DFT results

Within r2SCAN, a near-interface V_O plus Cl for SiO$_2$ on Si(001) (interface model 2) (0.8 Å into the Si from interface 1) (remark: one site in one model; shallow levels aren't counted; the passivant doesn't stay bonded at the defect) is found to have a charge state of lowest formation energy with E$_F$ at the silicon valence band edge of 1 e and a stable charge state at the Si CBM of -1 e.

the Pt_Si–H complex near the Si(001)/Si$_4$O$_5$N$_2$ interface (3.4 Å into the Si from interface 1) was studied in r2SCAN (remark: one site in one model; shallow levels aren't counted), where its charge state of lowest formation energy with E$_F$ at the silicon valence band edge equals 1 e and its stable charge state at the Si CBM equals -1 e.

Within r2SCAN, a silicon vacancy close to the Si(001)/Si$_2$N$_2$O interface (0.9 Å into the Si from interface 2, at a site bonded to 1 N + 1 O + 2 Si) (remark: one site in one model; shallow levels aren't counted; the carrier is trapped on other atoms nearby; a broken-symmetry spin state) is found to have a charge state of lowest formation energy with E$_F$ at the silicon valence band edge of 0.00 e and a stable charge state at the Si CBM of -1 e.

interstitial H near the interfaces of ZrO$_2$ on an interfacial SiO$_2$ layer on Si(001) (0.7 Å into the amorphous SiO2 from interface 2, the first interface of SiO2 with ZrO2, bonded to 1 O at charge +1, bonded to 1 Si at charge -1) was studied in HISS (remark: one site in one model; shallow levels aren't counted; includes a wider rearrangement of the stack; its depth differs with its charge), where its charge state of lowest formation energy with E$_F$ at the silicon valence band edge equals 1 e and its stable charge state at the Si CBM equals -1 e.